With r2SCAN, we obtain for the (102) surface plane of La$_{3}$Ir$_{2}$Cu (Pnma) a workfunction of 2.69 eV.

Calculations on the (20$\bar{1}$) surface plane of La$_{2}$IrGa (P2$_{1}$/m) with r2SCAN yield a workfunction of 2.64 eV.

With r2SCAN, we obtain for the (111) surface of AgAuZn2 (Fm-3m) a workfunction of 4.22 eV.

Calculations on the (015) surface plane of Sm$_{2}$CoC (Immm) with r2SCAN yield a workfunction of 3.01 eV.

Calculations on the (22$\bar{1}$) surface plane of La$_{2}$SnTe (C2/c) with r2SCAN+rVV10 yield a workfunction of 3.48 eV.

With PBEsol, we obtain for the (10$\bar{1}$3) surface plane of MoCoP$_{2}$ (P6$_{3}$/mmc) (no spin) a workfunction of 4.91 eV.

Calculations on the (001) surface plane of LaCCl (C2/m) with r2SCAN yield a workfunction of 4.51 eV.

With r2SCAN, we obtain for the (110) surface plane of Ta$_{3}$Ni$_{2}$ (I4/mmm) (no spin) a workfunction of 4.71 eV.

Calculations on the (011) surface plane of Y$_{2}$Ni$_{4}$Ga$_{3}$ (Cmce) (no spin) with r2SCAN yield a workfunction of 3.73 eV.

With r2SCAN, we obtain for the (001) surface of MnCoAl5 (Cmcm) a workfunction of 3.89 eV.

With r2SCAN, we obtain for the (116) surface plane of BaPd$_{2}$Sb$_{2}$ (I4/mmm) a workfunction of 3.59 eV.

With r2SCAN, we obtain for the (001) surface plane of beta-TiCu$_{3}$ a workfunction of 4.44 eV.

With r2SCAN, we obtain for the (100) surface plane of Ba$_{24}$NiSn$_{7}$O$_{40}$ (I$\bar{4}$) a workfunction of 3.37 eV.

With r2SCAN, we obtain for the (110) surface plane of CaPd$_{5}$As$_{2}$ (Immm) a workfunction of 3.86 eV.

Calculations on the (20$\bar{1}$) surface plane of Pt$_{6}$Si$_{5}$ (P2$_{1}$/m) with RPBE yield a workfunction of 4.76 eV.

With r2SCAN, we obtain for the (010) surface plane of Ti$_{2}$Ge (Pnma) a workfunction of 3.68 eV.

Calculations on the (100) surface plane of half-Heusler ThNiSn (no spin) with r2SCAN yield a workfunction of 3.61 eV.

With r2SCAN, we obtain for the (01-12) surface of V7Mo (R-3m) a workfunction of 4.68 eV.

Calculations on the (001) surface of SbTeSe4 (P2/m) with r2SCAN+rVV10 yield a workfunction of 5.39 eV.

With r2SCAN, we obtain for the (20$\bar{1}$) surface plane of CaPtSi (P2$_{1}$/c) a workfunction of 3.06 eV.

Calculations on the (110) surface plane of Ta$_{5}$Mo$_{4}$Co (P4/mmm) with r2SCAN yield a workfunction of 4.69 eV.

With r2SCAN+rVV10, we obtain for the (20-21) surface of Li2BaAu3 (P6/mmm) a workfunction of 2.67 eV.

Calculations on the (101) surface plane of Pu$_{2}$Al$_{3}$Si$_{4}$ (Cmce) with r2SCAN yield a workfunction of 3.87 eV.

With r2SCAN, we obtain for the (001) surface plane of HfPdGe (Pnma) a workfunction of 4.35 eV.

With r2SCAN, we obtain for the (103) surface of CaPd2Ge2 (I4/mmm) a workfunction of 3.99 eV.

Calculations on the (001) surface plane of HfTe$_{3}$ (P2$_{1}$/m) with LDA yield a workfunction of 5.03 eV.

With r2SCAN, we obtain for the (211) surface plane of V$_{2}$MoRe (Fm$\bar{3}$m) a workfunction of 4.12 eV.

With r2SCAN, we obtain for the (111) surface plane of LuNiBC (P4/nmm) (no spin) a workfunction of 4.07 eV.

Calculations on the (0001) surface of Y2PI2 (R-3m) with r2SCAN+D4 yield a workfunction of 3.94 eV.

Calculations on the (110) surface of Sr3Sn5 (Cmcm) with r2SCAN yield a workfunction of 3.23 eV.

With PBEsol, we obtain for the (10$\bar{1}$3) surface plane of LaPdAs (P6$_{3}$/mmc) a workfunction of 2.66 eV.

Calculations on the (011) surface plane of Mn$_{3}$RuAl$_{4}$ (Pmma) with r2SCAN yield a workfunction of 4.33 eV.